Computed values

When V4NiGa (010) (Cmmm) (thickness t = 12.4 Å) is calculated with DFT-PBEsol, the electron work function is 5.26 eV. We ran DFT (LDA) on Co3TlInO8 (Cm) (remark: doubtful: the smearing may have much effect on the result) and found that its magnetic moment per atom is 0.08 μB per atom. When Ga2SiTe (I-42d) is calculated with DFT (LDA), the calculated maximum gap around the Fermi energy is 0.709 eV and the calculated energy of the lowest unoccupied state relative to the highest occupied state is 0.709 eV. We ran DFT-PBEsol on the (0001) facet of plutonium trichloride (PuCl3) (P6_3/m) (thickness t = 8.3 Å) and found that its average nearest-neighbor distance is 2.700 angstrom, its geometric slab thickness excluding atomic radii is 9.616 angstrom and its shortest interatomic distance is 2.700 angstrom. We ran DFT-PBEsol on La2Ni2Sn (P2/m) and found that its electronic density of states near the Fermi level (within about 0.4 eV) is 0.745 states/eV per atom. When the neutral O vacancy (VO) (6-fold site) in Ca6MoO8 (Fm-3m) (periodic cell with 30 atoms) is calculated with DFT-PBEsol, the average displacement of first-nearest-neighbor atoms away from the defect site is 0.047 angstrom and the maximum host-atom displacement is 0.057 angstrom. We ran DFT-HSE06 on TiTa6Nb2 (P-3m1) and found that its calculated electronic band gap is 0.00 eV. When Sr3Mg2 (110) (P4/mmm) (thickness t = 11.8 Å) is calculated with DFT-PBEsol, the calculated electronic band gap is 0.00 eV. We ran PET-OMat-S (machine-learned potential) on a neutral S interstitial in La2S3 (C2/m) (30-atom cell, La-rich) and found that its defect formation energy is 3.80 eV. When Ta4GeSi (P4/mcc) is calculated with DFT-PBEsol, the stiffness matrix element C33 is 317.9 GPa, the stiffness matrix element C44 is 129.8 GPa, the polycrystalline Poisson's ratio ν (Hill average) is 0.291, the aggregate compressional wave velocity V_P is 5.074 km s⁻¹, the isotropic aggregate V_S is 2.754 km s⁻¹ and the elastic-constant Debye temperature T_D is 361.8 K. When HfFeNiSi2 (I-4m2) is calculated with DFT-r2SCAN, the electronic density of states near the Fermi level (within about 0.4 eV) is 0.513 states/eV per atom. When a substitutional Bi impurity at the Sn site (BiSn) in Pd2CuSn (P4/mmm) (1/8 substitution) is calculated with DFT-r2SCAN, the electronic density of states near the Fermi level (within about 0.4 eV) is 0.425 states/eV per atom. When Sc2BiO2 (I4/mmm) is calculated with r2SCAN+SOC, the electronic density of states near the Fermi level (within about 0.4 eV) is 0.125 states/eV per atom. When RbSrCl3 (Pnma) is calculated with SOGGA (remark: doubtful), the hole effective mass m_h* harmonically averaged over directions is 1.628 mₑ. We ran HSE12s on Li5Sc3 (Cmmm) and found that its elastic-constant Debye temperature T_D is 264.7 K. We ran DFT-r2SCAN on a substitutional H impurity at the N site (HN) in Ti2ZnN MAX phase (1/8 substitution) and found that its electronic density of states near the Fermi level (within about 0.4 eV) is 0.578 states/eV per atom.